Calculated properties

Q: What does RPBE give for Si diffusion along the coincidence interface of Cu(111) with Si-terminated 3C-SiC(111) (surface cell ratio 13:9, misorientation 13.9°, ε1 = -1.4% and ε2 = -1.4% in SiC) (remark: the same calculation in r2SCAN missed its lab check; an idealized interface)?
A: The ΔE for moving the solute from its most stable bulk Cu site to the segregation site (negative = downhill) is -0.33 eV.

Q: What does PBEsol give for zirconium diffusion along the CSL heterointerface of Cu(111) and β-phase Si3N4(0001) (surface cell ratio 9:1, misorientation 0°, ε1 = -0.3% and ε2 = -0.3% in Si3N4) (remark: the same calculation in r2SCAN missed its lab check; an idealized interface; may depend on the cell's width)?
A: The ΔE for moving the solute from its most stable bulk Cu site to the segregation site (negative = downhill) is -1.54 eV.

Q: What does r2SCAN give for Ni at the Σ9 (111)/(-1-15)[1-10] asymmetric tilt grain boundary in fcc Cu (1.0 solute atoms per nm²) (remark: this method missed its lab check; a lower structure may exist; the solute's site lies off the boundary plane)?
A: The lowest segregation energy E_seg,min with respect to the most stable solute site in bulk Cu (negative if bound) is 0.00 eV.

Q: What does PBEsol give for interfacial diffusion of Zn at the Cu(111)/α-Al2O3(0001) coincidence interface with Al termination (surface cell ratio 13:4, misorientation 13.9°, ε1 = -4.2% and ε2 = -4.2% in Al2O3) (remark: the same calculation in r2SCAN missed its lab check; an idealized interface; metastable, as the host can rebuild around the defect; the cell's two interfaces act on each other across the thin layer)?
A: The ΔE for moving the solute from its most stable bulk Cu site to the segregation site (negative = downhill) is -0.51 eV.

Q: What does PBEsol give for Pt interface diffusion at the Cu(111) ∥ TaN(0001) CSL interface (WC-type TaN, Ta termination) (surface cell ratio 4:3, misorientation 30°, ε1 = -0.6% and ε2 = -0.6% in TaN) (remark: the same calculation in r2SCAN missed its lab check; an idealized interface)?
A: The ΔE for moving the solute from its most stable bulk Cu site to the segregation site (negative = downhill) is -0.43 eV.

Q: What does r2SCAN give for C diffusion along the coincidence interface of Cu(001) with TiN(001) (matched at 13:9 surface cells, rotated by 33.7°, TiN strained by 1.5% and 1.5%) (remark: this method missed its lab check; an idealized interface)?
A: The ΔE for moving the solute from its most stable bulk Cu site to the segregation site (negative = downhill) is -1.44 eV.